Simulation summary

When the point defect V_{Si}⁰ (3-fold site) in GeSiC (P3m1, #156) (24-atom cell, from the pure elements) is calculated with r2SCAN (remark: doubtful: it includes the strain energy of another functional's geometry), the formation energy is -1.46 eV.

In the lab, Fe2O3 (γ, spinel type, Fd-3m) shows a work function of 3.9 eV. We ran PBEsol on the (10-11) surface of Fe2O3 (R-3c) (7.8 Å film) and found that its work function is 5.24 eV.

When a neutral Al interstitial in SrAl2Si2 (P-3m1) (30-atom cell) is calculated with r2SCAN (remark: doubtful), the density of states within about 0.4 eV of the Fermi level is 0.171 states/eV per atom.

We ran PBE on HfZrSi₄ (Pmma, #51) and found that its density of states within about 0.4 eV of the Fermi level is 0.252 states/eV per atom.